Formula, System, Method, Remark, "Core-level O 1s binding energy (from the vacuum level of the adsorbate-free surface, calibrated to one measured line) [eV]", Core-level O 1s binding-energy shift (relative to the substrate's own line) [eV]
amorphous InGaZnO₄ surface at a coverage of 6.9 OH per nm², "surface O atom (bonded to H and Ga, and to Si of the adsorbate; 1.4 Å below the adsorbate-free surface's top heavy atom) beside intact adsorbed SiH3(NMe2), adsorbate coverage of 0.86 per nm²", PBEsol ΔSCF on r2SCAN+rVV10 geometries, "its lab check passed, but had no case like this; one small patch, and a learned potential made the glass; the surface is metastable, as it has a lower form; partly dissociated, with a bond stretched by over 18%", 537.14, 2.50